DFT results

crystal & symmetry & system & method & remark & result \\
\hline
monoclinic HfO$_{2}$ & - & Ta atom occupying a Hf lattice site complexed with a La atom occupying a Hf lattice site (TaHf–LaHf), lowest-energy configuration for each charge state & HSE06 & the supercell may bias an open shell's anisotropy; its two charges lie on unlike sites or axes; not checked against measurements & transition level above the valence band top at a hydrostatic volume change of -1.5% (+1/0) 0.601 eV; transition level above the valence band top at a hydrostatic volume change of +1.5% (+1/0) 0.636 eV; transition level above the valence band top at -2% biaxial strain in the (001) plane (+1/0) 0.714 eV; transition level above the valence band top at +2% biaxial strain in the (001) plane (+1/0) 0.525 eV; transition level above the valence band top at -1% strain under uniaxial stress along [100] (+1/0) 0.674 eV; transition level above the valence band top at +1% strain under uniaxial stress along [100] (+1/0) 0.537 eV \\
ZrHfO$_{4}$ & Pc & C atom occupying an O lattice site complexed with a C atom occupying an O lattice site (CO–CO), ordered phase of the alloy, minimum-energy defect configuration at each q & HSE06 & its two charges lie on unlike sites or axes; not checked against measurements & transition level above the valence band top at a hydrostatic volume change of -1.5% (+2/0) 3.387 eV; transition level above the valence band top at a hydrostatic volume change of +1.5% (+2/0) 3.390 eV; transition level above the valence band top at -2% biaxial strain in the (001) plane (+2/0) 3.637 eV; transition level above the valence band top at +2% biaxial strain in the (001) plane (+2/0) 3.137 eV; transition level above the valence band top at -1% strain under uniaxial stress along [100] (+2/0) 3.450 eV; transition level above the valence band top at +1% strain under uniaxial stress along [100] (+2/0) 3.320 eV \\
wurtzite AlN & - & Zr atom occupying an Al lattice site complexed with a B atom occupying an Al lattice site (ZrAl–BAl), lowest-energy configuration for each charge state & HSE06 & its two charges lie on unlike sites or axes; not checked against measurements & transition level above the valence band top at a hydrostatic volume change of -1.5% (0/-1) 5.136 eV; transition level above the valence band top at a hydrostatic volume change of +1.5% (0/-1) 4.910 eV; transition level above the valence band top at +2% biaxial strain in the (001) plane (0/-1) 4.589 eV; transition level above the valence band top at -1% strain under uniaxial stress along [100] in the most favourable orientation (0/-1) 5.022 eV; transition level above the valence band top at +1% strain under uniaxial stress along [100] in the most favourable orientation (0/-1) 4.933 eV \\
alpha-Ge & - & interstitial O complexed with a substitutional S atom (O$_{\mathrm{i}}$–S$_{\mathrm{Ge}}$), lowest-energy configuration for each charge state & HSE06 & - & transition level above the valence band top at a hydrostatic volume change of -1.5% (+1/0) 0.426 eV; transition level above the valence band top at a hydrostatic volume change of +1.5% (+1/0) 0.461 eV; transition level above the valence band top at -2% biaxial strain in the (001) plane in the most favourable orientation (+1/0) 0.298 eV; transition level above the valence band top at +2% biaxial strain in the (001) plane in the most favourable orientation (+1/0) 0.295 eV; transition level above the valence band top at -1% strain under uniaxial stress along [110] in the most favourable orientation (+1/0) 0.357 eV; transition level above the valence band top at +1% strain under uniaxial stress along [110] in the most favourable orientation (+1/0) 0.402 eV \\
c-BN & - & B monovacancy complexed with a Be atom occupying a B lattice site (VB–BeB), lowest-energy configuration for each charge state & HSE06 & the pair may not be bound; not checked against measurements & transition level above the valence band top at a hydrostatic volume change of -1.5% (-1/-2) 2.787 eV; transition level above the valence band top at a hydrostatic volume change of +1.5% (-1/-2) 2.731 eV; transition level above the valence band top at -2% biaxial strain in the (001) plane in the most favourable orientation (-1/-2) 2.602 eV; transition level above the valence band top at +2% biaxial strain in the (001) plane in the most favourable orientation (-1/-2) 2.457 eV; transition level above the valence band top at -1% strain under uniaxial stress along [110] in the most favourable orientation (-1/-2) 2.702 eV; transition level above the valence band top at +1% strain under uniaxial stress along [110] in the most favourable orientation (-1/-2) 2.644 eV \\
wurtzite GaN & - & Ga monovacancy complexed with a Sn atom occupying a Ga lattice site (VGa–SnGa), lowest-energy configuration for each charge state & HSE06 & not checked against measurements & transition level above the valence band top at a hydrostatic volume change of -1.5% (0/-1) 1.561 eV; transition level above the valence band top at a hydrostatic volume change of +1.5% (0/-1) 1.567 eV; transition level above the valence band top at -2% biaxial strain in the (001) plane (0/-1) 1.528 eV; transition level above the valence band top at +2% biaxial strain in the (001) plane (0/-1) 1.461 eV; transition level above the valence band top at -1% strain under uniaxial stress along [100] in the most favourable orientation (0/-1) 1.513 eV; transition level above the valence band top at +1% strain under uniaxial stress along [100] in the most favourable orientation (0/-1) 1.520 eV \\
4H-SiC & - & S atom occupying a C lattice site complexed with a B atom occupying a C lattice site (SC–BC), lowest-energy configuration for each charge state & HSE06 & not checked against measurements & transition level above the valence band top at a hydrostatic volume change of -1.5% (0/-1) 3.032 eV; transition level above the valence band top at a hydrostatic volume change of +1.5% (0/-1) 2.985 eV; transition level above the valence band top at +2% biaxial strain in the (001) plane (0/-1) 2.821 eV; transition level above the valence band top at -1% strain under uniaxial stress along [100] in the most favourable orientation (0/-1) 2.939 eV; transition level above the valence band top at +1% strain under uniaxial stress along [100] in the most favourable orientation (0/-1) 2.945 eV \\
monoclinic ZrO2 & P21/c & Ta on Zr's site next to a vacancy of O, in its lowest form at each charge & HSE06 & the supercell may bias an open shell's anisotropy; its two charges lie on unlike sites or axes; not checked against measurements & transition level above the valence band top at a hydrostatic volume change of -1.5% (+1/0) 4.415 eV; transition level above the valence band top at a hydrostatic volume change of +1.5% (+1/0) 4.410 eV; transition level above the valence band top at -2% biaxial strain in the (001) plane (+1/0) 4.538 eV; transition level above the valence band top at +2% biaxial strain in the (001) plane (+1/0) 4.332 eV; transition level above the valence band top at -1% strain under uniaxial stress along [100] (+1/0) 4.431 eV; transition level above the valence band top at +1% strain under uniaxial stress along [100] (+1/0) 4.375 eV \\
beta-Si$_{3}$N$_{4}$ & - & Hf atom occupying a Si lattice site complexed with a C atom occupying a Si lattice site (HfSi–CSi), lowest-energy configuration for each charge state & HSE06 & the supercell may bias an open shell's anisotropy; not checked against measurements & transition level above the valence band top at a hydrostatic volume change of -1.5% (0/-1) 3.535 eV; transition level above the valence band top at a hydrostatic volume change of +1.5% (0/-1) 3.475 eV; transition level above the valence band top at -2% biaxial strain in the (001) plane (0/-1) 3.546 eV; transition level above the valence band top at +2% biaxial strain in the (001) plane (0/-1) 3.473 eV; transition level above the valence band top at -1% strain under uniaxial stress along [100] in the most favourable orientation (0/-1) 3.484 eV; transition level above the valence band top at +1% strain under uniaxial stress along [100] in the most favourable orientation (0/-1) 3.459 eV \\
beta-Ga$_{2}$O$_{3}$ & C2/m & Ti atom occupying a Ga lattice site complexed with a Ca atom occupying a Ga lattice site (TiGa–CaGa), lowest-energy configuration for each charge state & HSE06 & the supercell may bias an open shell's anisotropy; not checked against measurements & transition level above the valence band top at a hydrostatic volume change of -1.5% (+1/0) 0.487 eV; transition level above the valence band top at a hydrostatic volume change of +1.5% (+1/0) 0.510 eV; transition level above the valence band top at +2% biaxial strain in the (001) plane (+1/0) 0.406 eV; transition level above the valence band top at -1% strain under uniaxial stress along [100] (+1/0) 0.496 eV; transition level above the valence band top at +1% strain under uniaxial stress along [100] (+1/0) 0.491 eV \\
zinc-blende GaAs & F-43m & Ga on As's site next to a vacancy of As, in its lowest form at each charge & HSE06 & - & transition level above the valence band top at a hydrostatic volume change of -1.5% (0/-1) 0.553 eV; transition level above the valence band top at -2% biaxial strain in the (001) plane in the most favourable orientation (0/-1) 0.430 eV; transition level above the valence band top at -1% strain under uniaxial stress along [110] in the most favourable orientation (0/-1) 0.492 eV; transition level above the valence band top at +1% strain under uniaxial stress along [110] in the most favourable orientation (0/-1) 0.527 eV \\
zinc-blende ZnS & F-43m & Sn on Zn's site, in its lowest form at each charge & HSE06 & not checked against measurements & transition level above the valence band top at a hydrostatic volume change of -1.5% (+1/0) 1.826 eV; transition level above the valence band top at a hydrostatic volume change of +1.5% (+1/0) 1.778 eV; transition level above the valence band top at -2% biaxial strain in the (001) plane (+1/0) 1.765 eV; transition level above the valence band top at +2% biaxial strain in the (001) plane (+1/0) 1.676 eV; transition level above the valence band top at -1% strain under uniaxial stress along [110] (+1/0) 1.759 eV; transition level above the valence band top at +1% strain under uniaxial stress along [110] (+1/0) 1.761 eV \\
sinoite (Si$_{2}$N$_{2}$O) & - & O monovacancy complexed with a N-on-O antisite (VO–NO), lowest-energy configuration for each charge state & HSE06 & the supercell may bias an open shell's anisotropy; not checked against measurements & transition level above the valence band top at a hydrostatic volume change of -1.5% (0/-1) 2.089 eV; transition level above the valence band top at -2% biaxial strain in the (001) plane (0/-1) 2.158 eV; transition level above the valence band top at -1% strain under uniaxial stress along [100] (0/-1) 2.134 eV \\
α-quartz SiO2 & P3221 & Ge on Si's site next to Mg on Si's site, in its lowest form at each charge & HSE06 & the supercell may bias an open shell's anisotropy; depends on the cell's size; its two charges lie on unlike sites or axes; not checked against measurements & transition level above the valence band top at a hydrostatic volume change of -1.5% (0/-1) 2.285 eV; transition level above the valence band top at a hydrostatic volume change of +1.5% (0/-1) 2.365 eV; transition level above the valence band top at -2% biaxial strain in the (001) plane (0/-1) 2.195 eV; transition level above the valence band top at +2% biaxial strain in the (001) plane (0/-1) 2.479 eV; transition level above the valence band top at -1% strain under uniaxial stress along [100] in the most favourable orientation (0/-1) 2.313 eV; transition level above the valence band top at +1% strain under uniaxial stress along [100] in the most favourable orientation (0/-1) 2.378 eV \\
MgO & Fm-3m & Al on Mg's site next to N on O's site, in its lowest form at each charge & HSE06 & the pair may not be bound; the supercell may bias an open shell's anisotropy; not checked against measurements & transition level above the valence band top at a hydrostatic volume change of -1.5% (+2/+1) 0.490 eV; transition level above the valence band top at a hydrostatic volume change of +1.5% (+2/+1) 0.594 eV; transition level above the valence band top at -2% biaxial strain in the (001) plane in the most favourable orientation (+2/+1) 0.413 eV; transition level above the valence band top at +2% biaxial strain in the (001) plane in the most favourable orientation (+2/+1) 0.644 eV; transition level above the valence band top at -1% strain under uniaxial stress along [110] in the most favourable orientation (+2/+1) 0.473 eV; transition level above the valence band top at +1% strain under uniaxial stress along [110] in the most favourable orientation (+2/+1) 0.496 eV \\
α-Al$_{2}$O$_{3}$ & - & Al monovacancy complexed with a C atom occupying an Al lattice site (VAl–CAl), lowest-energy configuration for each charge state & HSE06 & the supercell may bias an open shell's anisotropy; not checked against measurements & transition level above the valence band top at a hydrostatic volume change of -1.5% (-1/-2) 1.694 eV; transition level above the valence band top at a hydrostatic volume change of +1.5% (-1/-2) 1.671 eV; transition level above the valence band top at -2% biaxial strain in the (001) plane (-1/-2) 1.702 eV; transition level above the valence band top at +2% biaxial strain in the (001) plane (-1/-2) 1.471 eV; transition level above the valence band top at -1% strain under uniaxial stress along [100] in the most favourable orientation (-1/-2) 1.714 eV; transition level above the valence band top at +1% strain under uniaxial stress along [100] in the most favourable orientation (-1/-2) 1.669 eV \\
diamond cubic Si & Fd-3m & As on Si's site next to Pt on Si's site, in its lowest form at each charge & HSE06 & the spin is unsure & transition level above the valence band top at a hydrostatic volume change of -1.5% (0/-1) 1.018 eV; transition level above the valence band top at a hydrostatic volume change of +1.5% (0/-1) 1.019 eV; transition level above the valence band top at +2% biaxial strain in the (001) plane in the most favourable orientation (0/-1) 0.762 eV; transition level above the valence band top at +1% strain under uniaxial stress along [110] in the most favourable orientation (0/-1) 0.976 eV \\
C-type Y$_{2}$O$_{3}$ & - & Hf atom occupying an Y lattice site complexed with a Ca atom occupying an Y lattice site (HfY–CaY), lowest-energy configuration for each charge state & HSE06 & the supercell may bias an open shell's anisotropy; unreliable, as a carrier is only weakly bound; not checked against measurements & transition level above the valence band top at a hydrostatic volume change of -1.5% (0/-1) 5.463 eV; transition level above the valence band top at a hydrostatic volume change of +1.5% (0/-1) 5.374 eV; transition level above the valence band top at -2% biaxial strain in the (001) plane in the most favourable orientation (0/-1) 5.459 eV; transition level above the valence band top at +2% biaxial strain in the (001) plane in the most favourable orientation (0/-1) 5.315 eV; transition level above the valence band top at -1% strain under uniaxial stress along [110] in the most favourable orientation (0/-1) 5.428 eV; transition level above the valence band top at +1% strain under uniaxial stress along [110] in the most favourable orientation (0/-1) 5.403 eV \\
rutile GeO2 & P42/mnm & vanadium (V, which isn't a vacancy) on Ge's site, in its lowest form at each charge & HSE06 & the supercell may bias an open shell's anisotropy; not checked against measurements & transition level above the valence band top at a hydrostatic volume change of -1.5% (+1/0) 0.738 eV; transition level above the valence band top at a hydrostatic volume change of +1.5% (+1/0) 0.751 eV; transition level above the valence band top at -2% biaxial strain in the (001) plane (+1/0) 0.679 eV; transition level above the valence band top at +2% biaxial strain in the (001) plane (+1/0) 0.885 eV; transition level above the valence band top at -1% strain under uniaxial stress along [100] (+1/0) 0.734 eV; transition level above the valence band top at +1% strain under uniaxial stress along [100] (+1/0) 0.760 eV \\
hexagonal La2O3 & P-3m1 & Zr on La's site next to a vacancy of O, in its lowest form at each charge & HSE06 & the supercell may bias an open shell's anisotropy; not checked against measurements & transition level above the valence band top at a hydrostatic volume change of -1.5% (+3/+2) 3.936 eV; transition level above the valence band top at a hydrostatic volume change of +1.5% (+3/+2) 4.053 eV; transition level above the valence band top at -2% biaxial strain in the (001) plane (+3/+2) 3.824 eV; transition level above the valence band top at -1% strain under uniaxial stress along [100] in the most favourable orientation (+3/+2) 3.954 eV; transition level above the valence band top at +1% strain under uniaxial stress along [100] in the most favourable orientation (+3/+2) 3.993 eV \\